Q: What does rev-vdW-DF2 give for HfSSe/HfS<sub>2</sub> heterobilayer (top/bottom) in AbC/BaC stacking, upper layer Se-Hf-S bottom to top (registry given bottom first, anions in caps, strained to a shared lattice constant a) (remark: not checked against measurements)?
A: The potential step ΔV (upper minus lower vacuum) is -66.9 mV, the interlayer C-mode frequency (rigid-layer approximation) is 12.7 cm-1 and the layer-breathing phonon frequency with the layers treated as rigid is 29.7 cm-1.

Task: estimate the HSE06-D3(BJ) on r2SCAN+rVV10 geometries result for an AbA/BcB/CaC/AbA/CaC/AbA-stacked 6-layer WS<sub>2</sub> (bottom-up stacking notation, uppercase anions) (remark: not checked against measurements).
Answer: potential step ΔV (upper minus lower vacuum) -146.2 mV and out-of-plane dipole moment per unit area P_2D (positive upward) -1.294 pC/m

Task: estimate the HSE06-D3(BJ) on r2SCAN+rVV10 geometries result for a parallel bilayer of MgBr2 on SnSe2 in AbC AbC stacking (sites lettered from the bottom, anions in capitals, strained to a common lattice) (remark: not checked against measurements).
Answer: potential step ΔV (upper minus lower vacuum) 103.3 mV

Q: What does rev-vdW-DF2 give for parallel bilayer of ZnBr<sub>2</sub> in the CdI<sub>2</sub> structure on PtSe<sub>2</sub>, stacking AbC–BcA (registry given bottom first, anions in caps, strained to a shared lattice constant a) (remark: not checked against measurements)?
A: The potential step ΔV (upper minus lower vacuum) is 165.9 mV, the interlayer C-mode frequency (rigid-layer approximation) is 14.0 cm-1 and the layer-breathing phonon frequency with the layers treated as rigid is 27.3 cm-1.

Q: What does HSE06-D3(BJ) on r2SCAN+rVV10 geometries give for a bilayer of GaSe-type Ga2SSe (S-Ga-Ga-Se from the bottom) on H-MoTe2 in AbA AbbA stacking (sites lettered from the bottom, anions in capitals, strained to a common lattice) (remark: not checked against measurements)?
A: The potential step ΔV (upper minus lower vacuum) is 243.0 mV.

Task: estimate the rev-vdW-DF2 result for a HfSSe (S-Hf-Se from the bottom) on ZrS<sub>2</sub> bilayer with the top layer displaced halfway from the AbC AcB toward the AbC BaC stacking (registry given bottom first, anions in caps, strained to a shared lattice constant a) (remark: not checked against measurements).
Answer: potential step ΔV (upper minus lower vacuum) 16.0 mV

Q: What does rev-vdW-DF2 give for SnSSe/HfSe<sub>2</sub> heterobilayer (top/bottom) in AbC/AcB stacking, upper layer Se-Sn-S bottom to top (registry given bottom first, anions in caps, strained to a shared lattice constant a) (remark: not checked against measurements)?
A: The potential step ΔV (upper minus lower vacuum) is -292.9 mV, the interlayer C-mode frequency (rigid-layer approximation) is 15.4 cm-1 and the layer-breathing phonon frequency with the layers treated as rigid is 29.1 cm-1.

Q: What does optB86b-vdW give for PtSSe(S-Pt-Se)/ZrS<sub>2</sub>, halfway between AbC AbC and AbC BcA, PtSSe on top and its atoms listed from the bottom (registry given bottom first, anions in caps, strained to a shared lattice constant a) (remark: not checked against measurements)?
A: The potential step ΔV (upper minus lower vacuum) is 704.1 mV.

Q: What does HSE06-D3(BJ) on r2SCAN+rVV10 geometries give for a bilayer of GaSe-type GaInSe2 (Se-Ga-In-Se from the bottom) in AbbA CbbC stacking (bottom-up stacking notation, uppercase anions) (remark: not checked against measurements)?
A: The potential step ΔV (upper minus lower vacuum) is -503.6 mV.

Q: What does rev-vdW-DF2 give for a ZrSSe monolayer on a GaSe monolayer in AbbA CbA stacking, with ZrSSe ordered Se-Zr-S from the bottom (registry given bottom first, anions in caps, strained to a shared lattice constant a) (remark: not checked against measurements)?
A: The potential step ΔV (upper minus lower vacuum) is -56.2 mV, the interlayer C-mode frequency (rigid-layer approximation) is 17.5 cm-1 and the layer-breathing phonon frequency with the layers treated as rigid is 30.3 cm-1.

Task: estimate the optB86b-vdW result for a bilayer of H-MoSeTe (Se-Mo-Te from the bottom) in AbA CbC stacking (bottom-up stacking notation, uppercase anions) (remark: not checked against measurements).
Answer: potential step ΔV (upper minus lower vacuum) 1238.5 mV, interlayer C-mode frequency (rigid-layer approximation) 11.1 cm-1 and layer-breathing phonon frequency with the layers treated as rigid 24.5 cm-1

Q: What does HSE06-D3(BJ) on r2SCAN+rVV10 geometries give for a bilayer of WSiGeN4 (N-Si-N-W-N-Ge-N from the bottom) on WSiGeN4 (N-Ge-N-W-N-Si-N from the bottom) in AbBcBbA BcCaCcB stacking (bottom-up stacking notation, uppercase anions) (remark: not checked against measurements)?
A: The potential step ΔV (upper minus lower vacuum) is 152.3 mV.

Q: What does rev-vdW-DF2 give for a bilayer of H-MoSTe (S-Mo-Te from the bottom) on H-MoSTe (Te-Mo-S from the bottom) in AbA BcB stacking (sites lettered from the bottom, anions in capitals) (remark: not checked against measurements)?
A: The potential step ΔV (upper minus lower vacuum) is -90.7 mV, the interlayer C-mode frequency (rigid-layer approximation) is 18.5 cm-1, the layer-breathing phonon frequency with the layers treated as rigid is 31.9 cm-1, the ΔE<sub>VB</sub> at K (two highest valence bands) is 90 meV and the V<sub>top</sub> − V<sub>bottom</sub> (mean electrostatic potential at each layer's atoms) is -89.2 mV.

Q: What does HSE06-D3(BJ) on r2SCAN+rVV10 geometries give for a bilayer of MoSiGeN4 (N-Si-N-Mo-N-Ge-N from the bottom) on MoSi2N4 in AbBcBbA CbBaBbC stacking (registry given bottom first, anions in caps, strained to a shared lattice constant a) (remark: not checked against measurements)?
A: The potential step ΔV (upper minus lower vacuum) is -586.9 mV.

Q: What does HSE06-D3(BJ) on r2SCAN+rVV10 geometries give for SnSSe/PtSe<sub>2</sub> heterobilayer (top/bottom) in AbC/CaB stacking, upper layer S-Sn-Se bottom to top (registry given bottom first, anions in caps, strained to a shared lattice constant a) (remark: not checked against measurements)?
A: The potential step ΔV (upper minus lower vacuum) is 366.0 mV.